Relaxed structures from a DFT study of interstitial Cu at the P core of the 30° Shockley partial in GaP (F-43m)

They can include metastable forms and reference structures, such as a clean host or a free molecule. Learned potentials proposed many of the starting structures, and made any amorphous part.

The defect in the dipole's cell (CuGa288P288, charge +3), relaxed in r2SCAN:
577
Lattice="20.6184 -18.908 0.9328 19.5518 18.908 -0.8187 0 0 15.4207" pbc="T T T"
P 12.016 9.039 -0.34
Ga 27.621 9.825 -0.27
P 16.536 5.897 -0.171
Ga 25.436 6.681 -0.19
P 18.738 9.034 -0.156
P 25.41 9.034 -0.197
Ga 14.261 9.817 -0.224
P 14.283 12.186 -0.204
P 21.075 2.742 -0.056
Ga 16.612 3.543 -0.105
Ga 23.285 3.535 -0.08
P 23.224 5.89 -0.136
Ga 18.768 6.676 -0.139
Ga 20.965 9.814 -0.149
P 20.963 12.173 -0.12
Ga 16.526 12.965 -0.131
Ga 23.183 12.952 -0.146
P 16.584 15.33 -0.051
P 23.2 15.313 -0.077
Ga 14.665 0.395 0.043
Ga 18.828 16.13 -0.024
P 12.513 -0.452 0.082
P 18.982 -0.399 0.072
Ga 21.197 0.386 0.063
Ga 25.838 -2.757 0.245
Ga 12.503 -2.821 0.268
P 28.167 -6.678 0.393
Ga 10.315 -6.06 0.448
P 10.344 -3.74 0.449
P 30.423 -3.467 0.393
Ga 30.406 -5.864 0.485
P 8.069 -6.74 0.573
Ga 5.854 -2.817 0.682
Ga 32.695 -2.781 0.78
P 5.893 -0.434 0.795
Ga 3.738 0.418 0.913
P 32.963 -0.407 1.1
P 39.623 -0.408 1.058
Ga 37.424 0.404 1.111
P 4.033 2.767 1.141
Ga 6.283 3.557 1.177
P 6.371 5.91 1.312
Ga 33.22 3.644 1.394
P 9.264 -0.657 1.513
Ga 30.982 0.641 1.51
P 33.212 5.977 1.459
Ga 8.623 6.663 1.485
P 11.007 2.706 1.612
P 30.994 2.921 1.593
Ga 28.761 6.725 1.622
P 28.749 9.07 1.638
Ga 10.893 9.845 1.562
P 13.161 5.886 1.664
P 26.56 5.912 1.733
Ga 15.408 6.675 1.743
P 15.384 9.037 1.718
Ga 24.296 9.811 1.739
P 17.731 2.746 1.847
Ga 13.29 3.532 1.756
Ga 26.596 3.56 1.775
P 19.886 5.889 1.798
Ga 22.106 6.674 1.789
P 22.077 9.03 1.775
Ga 17.622 9.817 1.769
P 17.633 12.18 1.798
P 24.289 12.167 1.765
Ga 19.864 12.964 1.817
P 24.406 2.747 1.854
Ga 19.954 3.533 1.858
P 19.91 15.327 1.895
Ga 22.136 16.125 1.88
P 15.664 -0.403 2.032
P 22.346 -0.403 1.993
P 28.995 -0.388 1.983
Ga 11.41 0.289 1.967
Ga 17.876 0.392 1.997
Ga 24.555 0.393 1.968
P 18.011 -16.138 2.108
Ga 20.239 -15.338 2.081
P 20.244 -3.542 2.112
Ga 15.788 -2.762 2.132
Ga 22.467 -2.761 2.12
P 20.296 -12.98 2.159
Ga 15.882 -12.166 2.208
Ga 22.527 -12.193 2.171
P 15.874 -9.816 2.238
P 22.552 -9.832 2.202
Ga 24.786 -9.052 2.248
Ga 18.096 -9.037 2.199
P 18.073 -6.681 2.185
P 24.785 -6.687 2.226
Ga 20.297 -5.9 2.174
P 13.579 -3.563 2.216
P 26.993 -3.533 2.214
Cu 9.091 1.469 2.246
Ga 13.617 -5.924 2.258
Ga 27.021 -5.905 2.297
Ga 9.177 -2.93 2.315
Ga 29.237 -2.755 2.27
P 29.275 -9.868 2.395
Ga 11.42 -9.071 2.366
P 11.406 -6.722 2.395
P 31.528 -6.68 2.45
Ga 6.951 -5.971 2.513
Ga 33.78 -5.929 2.646
P 6.958 -3.613 2.568
P 33.825 -3.555 2.72
Ga 6.956 0.385 2.699
Ga 36.089 -2.782 2.812
P 2.723 -0.411 2.857
Ga 0.525 0.404 2.908
P 36.264 -0.409 3.009
Ga 34.093 0.454 3.069
P 7.416 2.754 3.133
P 34.249 2.803 3.308
Ga 32.107 6.727 3.414
Ga 9.872 3.526 3.547
Ga 29.848 3.65 3.548
P 9.769 5.872 3.46
P 29.879 5.979 3.54
P 12.016 9.042 3.518
Ga 12.029 6.668 3.571
Ga 14.26 9.824 3.633
Ga 27.63 9.834 3.578
P 14.371 2.733 3.727
P 27.698 2.782 3.719
P 16.532 5.889 3.687
P 23.228 5.893 3.716
Ga 18.765 6.673 3.718
Ga 25.438 6.689 3.665
P 18.739 9.032 3.699
P 25.416 9.043 3.657
Ga 20.967 9.815 3.706
P 14.275 12.194 3.654
P 20.973 12.177 3.734
Ga 16.519 12.968 3.725
Ga 23.196 12.959 3.71
P 21.078 2.744 3.795
Ga 16.61 3.532 3.759
Ga 23.285 3.538 3.773
P 16.566 15.333 3.805
P 23.238 15.325 3.78
Ga 18.808 16.128 3.831
P 19.014 -0.403 3.916
P 25.662 -0.407 3.928
Ga 14.503 0.381 3.938
Ga 21.218 0.389 3.903
Ga 27.837 0.443 3.882
P 21.329 -16.139 4.004
Ga 23.566 -15.337 4.018
Ga 19.122 -2.76 4.03
P 12.258 -0.431 4.048
Ga 16.929 -15.327 4.052
P 16.965 -12.971 4.125
P 23.635 -12.981 4.103
Ga 19.191 -12.185 4.094
P 19.203 -9.827 4.124
Ga 21.431 -9.045 4.126
P 21.417 -6.685 4.11
Ga 16.959 -5.907 4.114
Ga 23.648 -5.908 4.138
P 16.908 -3.55 4.056
P 23.601 -3.546 4.07
Ga 12.453 -2.788 4.136
Ga 25.831 -2.767 4.11
Ga 25.873 -12.202 4.169
P 25.911 -9.838 4.191
Ga 14.763 -9.049 4.178
P 14.741 -6.697 4.17
P 12.547 -9.843 4.261
Ga 28.153 -9.06 4.299
P 28.164 -6.681 4.253
Ga 10.261 -5.906 4.311
Ga 30.406 -5.878 4.349
P 10.227 -3.508 4.327
P 30.423 -3.481 4.27
P 8.062 -6.72 4.426
Ga 5.913 -2.821 4.548
Ga 32.693 -2.774 4.647
P 6.121 -0.447 4.705
Ga 3.886 0.397 4.772
P 39.553 -0.408 4.914
P 32.936 -0.398 4.969
Ga 37.355 0.408 4.971
P 4.079 2.759 5.002
Ga 6.325 3.551 5.135
P 6.389 5.908 5.169
Ga 33.21 3.64 5.277
P 33.207 5.974 5.33
Ga 8.637 6.666 5.369
Ga 10.895 9.848 5.423
Ga 30.958 0.643 5.455
P 10.969 2.678 5.536
P 30.982 2.925 5.474
P 13.157 5.878 5.527
Ga 28.753 6.731 5.486
P 28.746 9.073 5.488
Ga 13.222 3.514 5.62
P 26.552 5.915 5.589
Ga 15.402 6.67 5.599
Ga 22.108 6.671 5.644
P 15.383 9.034 5.57
P 22.077 9.027 5.63
Ga 17.621 9.815 5.622
Ga 24.295 9.807 5.595
P 17.634 12.179 5.648
P 24.286 12.162 5.626
P 17.739 2.745 5.702
P 24.392 2.746 5.709
Ga 19.959 3.532 5.713
Ga 26.58 3.566 5.652
P 19.888 5.888 5.652
Ga 19.865 12.965 5.668
P 19.912 15.328 5.738
Ga 22.138 16.129 5.724
P 15.688 -0.41 5.837
Ga 17.891 0.39 5.819
Ga 24.514 0.391 5.832
Ga 20.225 -15.337 5.939
P 22.316 -0.408 5.85
P 28.967 -0.396 5.853
P 17.994 -16.138 5.968
P 20.289 -12.979 6.015
Ga 22.52 -12.189 6.031
P 18.069 -6.684 6.046
Ga 20.293 -5.904 6.032
P 13.584 -3.573 6.043
P 20.237 -3.546 5.972
Ga 15.789 -2.768 5.973
Ga 22.458 -2.765 5.978
Ga 11.177 0.355 6.042
Ga 15.878 -12.168 6.071
P 15.871 -9.818 6.1
P 22.548 -9.83 6.058
Ga 24.783 -9.052 6.107
Ga 18.094 -9.04 6.058
P 24.781 -6.689 6.083
Ga 13.622 -5.93 6.1
P 26.985 -3.538 6.076
Ga 29.228 -2.761 6.145
Ga 11.42 -9.077 6.188
P 11.41 -6.73 6.186
Ga 27.017 -5.909 6.158
P 29.279 -9.867 6.252
P 31.529 -6.679 6.312
Ga 6.949 -5.98 6.38
Ga 9.155 -2.892 6.375
Ga 33.776 -5.914 6.507
P 6.949 -3.632 6.46
P 33.813 -3.539 6.592
Ga 36.079 -2.774 6.673
P 2.727 -0.406 6.662
Ga 0.528 0.406 6.716
Ga 7.081 0.412 6.715
P 36.228 -0.403 6.883
Ga 34.035 0.442 7.007
P 7.472 2.734 7.034
P 9.154 -0.598 7.06
P 34.235 2.797 7.184
P 9.769 5.849 7.325
Ga 32.09 6.744 7.281
Ga 9.766 3.472 7.37
Ga 29.848 3.646 7.446
P 29.867 5.982 7.398
Ga 12.015 6.666 7.426
P 12.016 9.041 7.374
Ga 27.621 9.824 7.433
P 16.538 5.896 7.541
Ga 25.434 6.681 7.527
P 25.41 9.033 7.513
Ga 14.261 9.822 7.485
P 14.282 12.191 7.503
P 14.387 2.739 7.57
P 27.69 2.779 7.572
Ga 16.612 3.541 7.61
Ga 23.282 3.533 7.637
P 23.223 5.888 7.574
Ga 18.769 6.676 7.572
P 18.74 9.034 7.554
Ga 20.966 9.814 7.561
P 20.966 12.174 7.589
Ga 16.525 12.968 7.576
Ga 23.186 12.955 7.565
P 23.206 15.316 7.634
Ga 27.798 0.432 7.738
P 21.073 2.741 7.655
P 16.581 15.332 7.65
Ga 18.824 16.131 7.682
P 21.331 -16.139 7.849
P 12.479 -0.445 7.843
P 18.98 -0.401 7.779
P 25.625 -0.407 7.768
Ga 14.638 0.394 7.764
Ga 21.193 0.385 7.766
Ga 16.911 -15.333 7.915
Ga 23.569 -15.34 7.867
P 23.592 -3.551 7.924
P 16.893 -3.545 7.914
Ga 19.109 -2.758 7.886
P 16.961 -12.975 7.984
P 23.638 -12.982 7.952
Ga 19.187 -12.189 7.953
Ga 25.879 -12.206 8.028
P 19.202 -9.831 7.98
P 25.912 -9.84 8.045
Ga 14.753 -9.043 8.037
Ga 21.429 -9.048 7.983
P 14.728 -6.689 8.029
P 21.415 -6.689 7.966
Ga 16.948 -5.903 7.972
Ga 23.644 -5.911 7.995
Ga 12.497 -2.813 7.984
Ga 25.816 -2.762 7.967
P 12.528 -9.815 8.118
P 28.164 -6.681 8.111
P 30.425 -3.473 8.133
Ga 28.154 -9.059 8.156
Ga 10.316 -6.062 8.157
Ga 30.404 -5.864 8.207
P 10.348 -3.746 8.161
P 8.071 -6.743 8.279
Ga 5.857 -2.797 8.4
Ga 32.693 -2.711 8.524
P 5.896 -0.419 8.544
Ga 3.748 0.425 8.637
P 39.61 -0.406 8.755
Ga 37.409 0.403 8.803
P 32.844 -0.352 8.894
P 4.055 2.772 8.861
Ga 6.321 3.545 8.943
P 6.383 5.904 9.032
Ga 33.161 3.623 9.146
P 33.202 5.964 9.182
Ga 8.636 6.661 9.216
P 9.214 -0.603 9.325
P 10.994 2.695 9.342
P 30.952 2.894 9.333
Ga 28.747 6.748 9.338
P 28.743 9.086 9.346
Ga 10.893 9.849 9.277
P 13.166 5.89 9.375
P 26.555 5.91 9.447
P 15.387 9.039 9.424
Ga 13.223 3.531 9.453
Ga 26.598 3.554 9.52
P 19.887 5.889 9.509
Ga 15.406 6.677 9.452
Ga 22.108 6.673 9.502
P 22.079 9.03 9.486
Ga 17.623 9.819 9.478
Ga 24.298 9.813 9.45
P 17.635 12.182 9.505
P 24.293 12.169 9.475
Ga 19.865 12.967 9.526
P 28.882 -0.397 9.647
P 17.733 2.746 9.56
P 24.401 2.747 9.569
Ga 19.955 3.532 9.572
P 19.912 15.329 9.6
Ga 22.138 16.127 9.588
P 15.666 -0.402 9.741
P 22.319 -0.408 9.704
Ga 11.309 0.369 9.694
Ga 17.878 0.392 9.707
Ga 24.517 0.391 9.688
P 18.005 -16.14 9.817
Ga 20.231 -15.34 9.79
P 20.236 -3.546 9.823
Ga 15.787 -2.76 9.842
Ga 22.456 -2.764 9.832
P 20.293 -12.982 9.869
Ga 15.868 -12.172 9.926
Ga 22.524 -12.195 9.885
P 22.547 -9.835 9.913
Ga 18.091 -9.041 9.91
P 18.07 -6.685 9.896
P 24.775 -6.694 9.937
Ga 20.292 -5.904 9.885
P 13.58 -3.562 9.926
P 26.969 -3.545 9.927
Ga 30.932 0.635 9.947
P 15.87 -9.821 9.95
Ga 24.781 -9.056 9.962
Ga 13.618 -5.921 9.969
Ga 27.009 -5.909 10.011
Ga 9.188 -2.894 10.011
Ga 29.194 -2.726 9.976
P 29.278 -9.869 10.108
Ga 11.42 -9.069 10.079
P 11.409 -6.723 10.102
P 31.533 -6.678 10.164
Ga 6.955 -5.966 10.22
P 6.973 -3.612 10.271
Ga 7.209 0.386 10.346
Ga 33.784 -5.92 10.354
P 33.838 -3.553 10.427
Ga 36.102 -2.78 10.52
P 2.72 -0.411 10.563
Ga 0.524 0.406 10.608
P 36.325 -0.419 10.714
Ga 34.142 0.376 10.789
P 7.499 2.705 10.847
P 34.249 2.761 11.017
Ga 32.097 6.736 11.13
Ga 9.778 3.447 11.186
P 9.775 5.834 11.171
P 12.016 9.037 11.227
Ga 29.88 3.71 11.27
P 29.86 6.028 11.255
Ga 12.015 6.66 11.274
Ga 14.26 9.819 11.34
Ga 27.628 9.84 11.291
P 14.36 2.741 11.419
P 27.729 2.762 11.428
P 16.532 5.89 11.395
P 23.229 5.893 11.43
Ga 18.765 6.674 11.428
Ga 25.44 6.689 11.379
P 18.74 9.034 11.409
P 25.415 9.044 11.369
Ga 20.968 9.818 11.416
P 14.28 12.187 11.358
P 20.976 12.181 11.443
Ga 16.522 12.964 11.434
Ga 23.201 12.967 11.418
P 21.08 2.744 11.511
Ga 16.597 3.532 11.465
Ga 23.288 3.536 11.49
P 16.576 15.327 11.513
P 23.25 15.333 11.485
Ga 18.814 16.126 11.54
P 19.018 -0.403 11.629
P 25.613 -0.408 11.643
Ga 14.495 0.391 11.636
Ga 21.22 0.389 11.624
Ga 27.8 0.384 11.586
P 21.329 -16.138 11.709
Ga 23.566 -15.338 11.726
Ga 19.122 -2.76 11.742
P 12.253 -0.422 11.727
Ga 16.905 -15.337 11.76
P 16.963 -12.977 11.834
P 23.638 -12.98 11.813
Ga 19.186 -12.188 11.804
P 19.2 -9.829 11.835
Ga 21.427 -9.047 11.836
P 21.412 -6.688 11.821
Ga 16.959 -5.905 11.825
Ga 23.641 -5.91 11.849
P 23.588 -3.551 11.781
P 16.909 -3.549 11.766
Ga 12.448 -2.778 11.84
Ga 25.813 -2.761 11.82
Ga 25.879 -12.201 11.881
P 25.914 -9.835 11.901
Ga 14.764 -9.046 11.889
P 14.743 -6.694 11.88
P 12.549 -9.835 11.974
Ga 28.156 -9.052 12.007
P 28.17 -6.673 11.96
Ga 10.263 -5.907 12.017
P 10.23 -3.519 12.021
P 30.44 -3.453 11.962
P 8.062 -6.717 12.136
Ga 30.409 -5.847 12.051
Ga 5.928 -2.796 12.244
P 6.171 -0.425 12.344
Ga 32.73 -2.745 12.356
Ga 31.013 0.63 12.443
Ga 3.923 0.396 12.455
P 39.582 -0.412 12.623
P 33.063 -0.415 12.732
Ga 37.396 0.405 12.673
P 4.081 2.757 12.705
Ga 6.337 3.529 12.761
P 6.39 5.895 12.873
Ga 33.194 3.63 12.964
P 33.214 5.969 13.032
P 31.001 2.876 13.136
Ga 8.637 6.663 13.051
Ga 10.894 9.85 13.126
P 10.952 2.676 13.208
P 13.155 5.876 13.231
Ga 28.749 6.75 13.2
P 28.743 9.088 13.207
Ga 13.202 3.512 13.308
Ga 26.603 3.555 13.336
P 26.557 5.911 13.3
Ga 15.399 6.669 13.306
P 15.383 9.033 13.28
P 22.077 9.029 13.341
Ga 17.621 9.815 13.333
Ga 24.295 9.809 13.305
P 24.286 12.164 13.335
P 17.736 2.747 13.409
P 24.406 2.748 13.425
Ga 19.956 3.534 13.424
P 19.888 5.89 13.363
Ga 22.108 6.673 13.354
P 17.635 12.178 13.36
Ga 19.866 12.965 13.378
P 19.915 15.329 13.45
Ga 22.142 16.13 13.427
P 15.695 -0.407 13.532
P 29.085 -0.341 13.484
Ga 17.896 0.392 13.528
Ga 20.225 -15.335 13.642
P 22.323 -0.405 13.578
Ga 24.525 0.392 13.558
P 18 -16.138 13.668
P 20.292 -12.977 13.723
Ga 22.521 -12.186 13.736
Ga 20.294 -5.901 13.743
P 13.585 -3.57 13.746
P 20.239 -3.543 13.685
Ga 15.791 -2.765 13.681
Ga 22.46 -2.762 13.691
Ga 11.198 0.367 13.71
Ga 15.878 -12.167 13.776
P 15.874 -9.816 13.809
P 22.55 -9.826 13.767
Ga 18.095 -9.037 13.768
Ga 24.785 -9.045 13.814
P 18.071 -6.681 13.757
P 24.786 -6.682 13.79
Ga 13.623 -5.927 13.807
P 26.997 -3.525 13.773
Ga 29.228 -2.69 13.806
Ga 11.42 -9.069 13.9
P 11.409 -6.723 13.897
Ga 27.023 -5.894 13.859
P 29.279 -9.867 13.957
P 31.531 -6.675 14.013
Ga 6.949 -5.979 14.088
Ga 9.162 -2.908 14.06
Ga 33.785 -5.931 14.213
P 6.95 -3.63 14.161
P 33.839 -3.564 14.288
Ga 36.099 -2.779 14.383
P 2.744 -0.406 14.353
Ga 0.54 0.405 14.427
Ga 7.099 0.403 14.382
P 36.311 -0.413 14.6
Ga 34.141 0.436 14.641
P 9.187 -0.606 14.7
P 7.46 2.734 14.719
P 34.26 2.791 14.866
Ga 9.751 3.487 15.026
P 9.765 5.857 15.022
Ga 32.099 6.749 14.972
Ga 29.882 3.636 15.06
P 29.882 5.975 15.098
Ga 12.015 6.663 15.126
P 14.384 2.737 15.264
P 27.721 2.784 15.274
Ga 27.896 0.438 15.371
P 25.701 -0.397 15.483
P 21.328 -16.139 15.555
Ga 16.927 -15.329 15.617
Ga 23.563 -15.34 15.561
P 16.894 -3.542 15.624
P 23.608 -3.542 15.635
Ga 19.112 -2.756 15.598
P 16.97 -12.972 15.689
P 23.637 -12.982 15.657
Ga 19.193 -12.185 15.66
Ga 25.877 -12.204 15.72
P 19.207 -9.827 15.69
Ga 14.755 -9.04 15.744
Ga 21.434 -9.043 15.692
P 14.729 -6.685 15.739
P 21.422 -6.683 15.676
Ga 16.95 -5.901 15.682
Ga 23.652 -5.903 15.703
P 12.531 -9.811 15.827
P 25.913 -9.838 15.751
Ga 28.155 -9.058 15.858
